Task: estimate the Boltzmann equation in PET-MAD, on a structure that the potential relaxed and DFT didn't result for O₄VY [I4₁/amd] (temperature: 600).
Answer: proportion of lattice thermal conductivity due to interband phonon tunnelling at 600 K (Boltzmann transport, machine-learned interatomic potential) 13 %, MLIP-BTE ratio of four-phonon to total scattering for heat-conducting modes at T = 600 K 16 % and Λ at κ_cum/κL = 0.5 (MLP-based phonon BTE, 600 K) 9.9 nm